## N1 Ru1 V2 (P63/mmc), 99Ru Mössbauer spectroscopy
DFT (r2SCAN) results
Ru IS vs. Ru metal: 0.02 mm/s
Ru quadrupole coupling constant: -0.39 mm/s
zz component of the Ru electric-field-gradient tensor in its principal axis system: -4.99 ×10²¹ V/m²
Ru quadrupolar asymmetry parameter ηQ: 0.00

## Ag2 Ca4 Ga1 (R-3m)
DFT (r2SCAN) results
dNN(Ca–Ag): 3.11 Å
dNN(Ca–Ga): 3.14 Å

## Ca1 Co1 Zn1 (Cm)
DFT (r2SCAN) results
N(EF): 0.29 per eV per atom

## Cu1 Ni3 (Cmmm)
DFT (r2SCAN) results
abs. cross section per particle volume (small sphere in water, 400–700 nm): 17 μm²/μm³
abs. cross section per particle volume (small sphere in water, 700–1350 nm): 3.6 μm²/μm³

## Ga1 N1 Sc2 Zr1 (P4/mmm)
DFT (r2SCAN) results
bare Drude plasma energy: 3.77 eV
smallest principal Drude plasma energy ħω_p: 3.57 eV
lowest plasmon energy ħω_pl: 8.51 eV
solar absorptivity of the opaque material: 51 %
VLT (10 nm film): 17 %
bandwidth of hyperbolic dispersion: 0.00 eV

## Mn6 Sc1 Sn6 (P6/mmm)
DFT (r2SCAN) results
zz component of the Sc electric-field-gradient tensor in its principal axis system: -0.45 ×10²¹ V/m²
Sc quadrupolar asymmetry parameter ηQ: 0.53
absolute value of the nuclear quadrupole coupling constant of scandium: 2.39 MHz
highest Sc NQR frequency: 0.496 MHz
zz component of the Mn electric-field-gradient tensor in its principal axis system: -4.35 ×10²¹ V/m²
Mn quadrupolar asymmetry parameter ηQ: 0.59

## Y3CuGa12 (P4/mmm)
DFT (r2SCAN) results
zz component of the Cu electric-field-gradient tensor in its principal axis system: -0.23 ×10²¹ V/m²
Cu quadrupolar asymmetry parameter ηQ: 0.00
absolute value of the nuclear quadrupole coupling constant of copper: 1.25 MHz
highest Cu NQR frequency: 0.625 MHz

## Co1 F5 Pu1 (C2/c)
r2SCAN+U results
dNN(Co–F): 1.98 Å
dNN(Pu–F): 2.24 Å

## Cr13 Mn2 S20 (P-1)
DFT (r2SCAN) results
average partial charge on manganese by Bader partitioning: 1.28 e
average partial charge on chromium by Bader partitioning: 1.36 e
average partial charge on sulfur by Bader partitioning: -1.01 e

## Th2TlH4 (I4/mcm)
DFT (r2SCAN) results
n(Tl 6p) per atom summed over filled states: 2.0
mean energy of the filled thallium 6p states measured from the Fermi level: -1.81 eV
n(H 1s) per atom summed over filled states: 1.0
mean energy of the filled hydrogen 1s states measured from the Fermi level: -5.16 eV

## Br9 Cu1 Mn2 Rb3 (P-3m1)
r2SCAN+U+rVV10 results
copper site moment: -0.35 μ_B
manganese site moment: 4.45 μ_B

## Hf1 V2 (I4122)
DFT (r2SCAN) results
stiffness coefficient c11: 151 GPa
stiffness coefficient c12: 80.9 GPa
stiffness coefficient c13: 106 GPa
stiffness coefficient c33: 195 GPa
stiffness coefficient c44: 28.9 GPa
stiffness coefficient c66: 54.2 GPa

## Y2Pd4GaSn3 (P-4m2), 119Sn Mössbauer spectrum
DFT (r2SCAN) results
average isomer shift relative to CaSnO3 or SnO2: 1.62 mm/s

## SrPt2In3 (Cmcm)
DFT (r2SCAN) results
Im ε_inter at ħω = 0.5 eV: 37
Im ε_inter at ħω = 0.75 eV: 35
Im ε_inter at ħω = 1 eV: 30
Im ε_inter at ħω = 1.25 eV: 22
Im ε_inter at ħω = 1.5 eV: 19
Im ε_inter at ħω = 2 eV: 20

## Mn5 Ru1 Ta6 (Immm)
DFT (r2SCAN) results
optical dielectric constant (real part, 633 nm): 22
ε2 at 633 nm: 34

## Co1 Fe1 Hf2 (P4/mmm)
DFT (r2SCAN) results
n(Hf 5d) per atom summed over filled states: 3.1
mean energy of the filled hafnium 5d states measured from the Fermi level: -2.40 eV
n(Fe 3d) per atom summed over filled states: 6.9
mean energy of the filled iron 3d states measured from the Fermi level: -1.52 eV
n(Co 3d) per atom summed over filled states: 7.8
mean energy of the filled cobalt 3d states measured from the Fermi level: -2.31 eV